{"formula": "gaseous AlCl(OSiMe3)", "case": "name: chloro(trimethylsiloxo)aluminium", "xc": "ωB97M-V without VV10//ωB97X-D3(BJ)", "electric dipole moment [D]": 1.25}
{"formula": "gaseous HfCl2(OH)", "case": "name: dichloro(hydroxo)hafnium", "xc": "ωB97X-D3(BJ)", "zero point energy (ZPE) [eV]": 0.396, "minimum harmonic frequency ω_min [1/cm]": 54, "highest vibrational frequency in the harmonic approximation [1/cm]": 4009}